Simulation summary

reaction Cu(acac)* → Cu* + acac* on Al/Cu-terminated θ-CuAl2(101), acac: acetylacetonate by r2SCAN+rVV10//rev-vdW-DF2 (remark: this method puts whole depositions too far uphill) -> reaction energy (each species adsorbed separately) -0.20 eV
amorphous silicon oxycarbide with 9% C and no H (modelled as Si42C10O64), reaction Si-C + CH3OH → Si-OCH3 + H-C of one molecule with one Si-C bond, lowest found in a search over such bonds by r2SCAN on r2SCAN+rVV10 geometries (remark: the same calculation in r2SCAN+rVV10 missed its lab check on reaction energies; the glass is a bond-switching model) -> reaction energy (from the free gas and the empty glass, negative if favourable) -2.51 eV
bare Si(111), with adatoms and rest atoms (2×2), etch step ClF3(g) → ClF2 (on 1 Si) + F (on 1 Si) (ClF3 breaking its Cl-F bond), 1.54 nm² cell by rev-vdW-DF2//r2SCAN+rVV10 (remark: not checked against measurements) -> reaction energy (from the separated reactants to the product) -6.41 eV
a-Nb2O5, reaction Nb-O + HCl → Nb-Cl + H-O of one molecule with one Nb-O bond, attack at the Nb of one NbO5 unit, 1.87 Å bond picked for low final-state energy, leaving O shared by 2 Nb with a bridging angle of 111° by r2SCAN on r2SCAN+rVV10 geometries (remark: the same calculation in r2SCAN+rVV10 missed its lab check on reaction energies; a learned potential made the glass; other bonds change too; the search is unsure in glasses with a metal; the molecule splits at another bond first; the attacked bond doesn't fully break) -> reaction energy (from the free gas and the empty glass, negative if favourable) -0.63 eV
F ligand detachment on Al-terminated NiAl(100) (Al(CH3CH(CH2)CH3)F → Al(CH3CH(CH2)CH3) + F, all species adsorbed) by r2SCAN+rVV10//rev-vdW-DF2 (remark: this method puts whole depositions too far uphill) -> reaction energy (each species adsorbed separately) -0.37 eV
the reaction H2* → 2 H* on Ru(10-15) precovered with 1.2 cymene per nm², 1.69 nm² cell, cymene: p-cymene by r2SCAN+rVV10//rev-vdW-DF2 (remark: not checked against measurements; an adsorbed state may be short-lived; it may split as it lands) -> reaction energy (each species adsorbed separately) -1.15 eV
amorphous SiO2 of low density, reaction Si-O + NH3 → Si-NH2 + H-O of one molecule with one Si-O bond, at one 1.61 Å bond picked as typical, with the attacked Si bonded to 4 O, and the leaving O to 2 Si at an angle of 146° to the bond by r2SCAN+rVV10 (remark: this method missed its lab check on reaction energies; the glass is a bond-switching model) -> reaction energy (from the free gas and the empty glass, negative if favourable) 0.96 eV
amorphous Hf2Si2O5N2, reaction Si-N + HCl → Si-Cl + H-N of one molecule with one Si-N bond, mean over 3 typical bonds by r2SCAN on r2SCAN+rVV10 geometries (remark: the same calculation in r2SCAN+rVV10 missed its lab check on reaction energies; a learned potential made the glass; the search is unsure in glasses with a metal; many such bonds gave no path; at some sites the attacked bond doesn't fully break) -> reaction energy (from the free gas and the empty glass, negative if favourable) 1.13 eV